{"compound": "Pca2₁ HfO₂ with Sr on 3.12% and Ta on 6.25% of the cation sites", "system": "zero stress, single Hf₂₉Ta₂SrO₆₄ SQS, single domain, axis 1 ∥ long axis, axis 3 ∥ P (fluorite reference)", "method": "LDA", "remark": "not checked against measurements", "piezoelectric stress constant e33 [C m⁻²]": -1.48, "piezoelectric stress constant e31 [C m⁻²]": -1.36, "piezoelectric stress constant e32 [C m⁻²]": -1.36, "piezoelectric stress constant e15 [C m⁻²]": -0.14, "piezoelectric stress constant e24 [C m⁻²]": 0.75}
{"compound": "GaN (wurtzite), Be content 25% and Ge content 25% of cation sites", "system": "fully relaxed, single Ga₂₄Be₁₂Ge₁₂N₄₈ SQS, single domain", "method": "r2SCAN", "remark": "not checked against measurements", "piezoelectric stress constant e33 [C m⁻²]": 0.45, "piezoelectric stress constant e31 [C m⁻²]": -0.22, "piezoelectric stress constant e15 [C m⁻²]": -0.14, "e31,f piezoelectric coefficient of a substrate-clamped film [C m⁻²]": -0.32}
{"compound": "Pca2₁ Hf₀.₅Zr₀.₅O₂ with Sc on 6.25% and P on 6.25% of the cation sites", "system": "zero stress, single Hf₁₄Zr₁₄Sc₂P₂O₆₄ SQS, single domain, axis 1 ∥ long axis, axis 3 ∥ P (fluorite reference)", "method": "PBEsol", "remark": "not checked against measurements; linear only in small strains; functionals disagree widely", "piezoelectric stress constant e33 [C m⁻²]": -0.46}
{"compound": "N-substituted o-Hf₀.₅Zr₀.₅O₂ (Pca2₁, polar) with N on 3.12% of anion sites and compensating vacancies on 1.56% of O sites", "system": "(111) film with εxx = εyy = 0% in the film plane, one quasirandom Hf₁₆Zr₁₆O₆₁N₂ supercell, monodomain, index 1 for the long axis, index 3 for the polarization direction relative to fluorite", "method": "LDA", "remark": "not checked against measurements", "piezoelectric stress constant e33 [C m⁻²]": -1.27, "piezoelectric stress constant e31 [C m⁻²]": -1.02, "piezoelectric stress constant e32 [C m⁻²]": -1.35, "piezoelectric stress constant e15 [C m⁻²]": -0.12, "piezoelectric stress constant e24 [C m⁻²]": 0.71}
{"compound": "Pca2₁ ZrO₂ with Sr on 6.25% and W on 6.25% of the cation sites", "system": "zero stress, single Zr₂₈Sr₂W₂O₆₄ SQS, single domain, axis 1 ∥ long axis, axis 3 ∥ P (fluorite reference)", "method": "LDA", "remark": "not checked against measurements", "piezoelectric stress constant e33 [C m⁻²]": -2.02, "piezoelectric stress constant e31 [C m⁻²]": -1.48, "piezoelectric stress constant e32 [C m⁻²]": -1.66, "piezoelectric stress constant e15 [C m⁻²]": -0.15, "piezoelectric stress constant e24 [C m⁻²]": 0.86}
{"compound": "polar orthorhombic (Pca21) Hf₀.₅Zr₀.₅O₂ with Mg on 6.25% of the cation sites and compensating vacancies on 3.12% of the O sites", "system": "(111) film with εxx = εyy = -2% in the film plane, one quasirandom Hf₁₅Zr₁₅Mg₂O₆₂ supercell, monodomain, index 1 for the long axis, index 3 for the polarization direction relative to fluorite", "method": "r2SCAN", "remark": "not checked against measurements", "piezoelectric stress constant e33 [C m⁻²]": -1.08, "piezoelectric stress constant e31 [C m⁻²]": -0.62, "piezoelectric stress constant e32 [C m⁻²]": -1.25, "piezoelectric stress constant e15 [C m⁻²]": -0.04, "piezoelectric stress constant e24 [C m⁻²]": 0.74}
{"compound": "polar orthorhombic (Pca21) Hf₀.₇₅Zr₀.₂₅O₂ with Mg on 3.12% of the cation sites and compensating vacancies on 1.56% of the O sites", "system": "zero stress, single Hf₂₃Zr₈MgO₆₃ SQS, single domain, axis 1 ∥ long axis, axis 3 ∥ P (fluorite reference)", "method": "r2SCAN", "remark": "not checked against measurements", "piezoelectric stress constant e33 [C m⁻²]": -1.18, "piezoelectric stress constant e31 [C m⁻²]": -1.69, "piezoelectric stress constant e32 [C m⁻²]": -1.50, "piezoelectric stress constant e15 [C m⁻²]": -0.28, "piezoelectric stress constant e24 [C m⁻²]": 0.63}
{"compound": "Sc,F-codoped polar orthorhombic Hf₀.₅Zr₀.₅O₂ (Pca2₁) with Sc on 3.12% of cation sites and F on 1.56% of anion sites", "system": "zero stress, single Zr₁₆Hf₁₅ScO₆₃F SQS, single domain, axis 1 ∥ long axis, axis 3 ∥ P (fluorite reference)", "method": "HSE06", "remark": "not checked against measurements", "piezoelectric stress constant e33 [C m⁻²]": -1.29, "piezoelectric stress constant e31 [C m⁻²]": -1.90, "piezoelectric stress constant e32 [C m⁻²]": -1.56, "piezoelectric stress constant e15 [C m⁻²]": -0.33, "piezoelectric stress constant e24 [C m⁻²]": 0.56}
{"compound": "wurtzite-type ZnO with cadmium substituted on 8.33% of the cation sites", "system": "(0001) monodomain film, in-plane biaxial strain -1%, a single quasi-random Zn₄₄Cd₄O₄₈ configuration", "method": "r2SCAN+rVV10", "remark": "not checked against measurements", "piezoelectric stress constant e33 [C m⁻²]": 1.24, "piezoelectric stress constant e31 [C m⁻²]": -0.75, "piezoelectric stress constant e15 [C m⁻²]": -0.58, "e31,f piezoelectric coefficient of a substrate-clamped film [C m⁻²]": -1.40}